crystal & case & method & remark & transition level (3+/+) above E$_v$ [eV] & transition level (3+/+) below E$_c$ [eV] \\
\hline
corundum-type gallium sesquioxide & Cl$_{i}$ center & HSE06 & a lower state may be missing; the host's gap may be too narrow; this method missed its lab check & 1.41 & 3.22 \\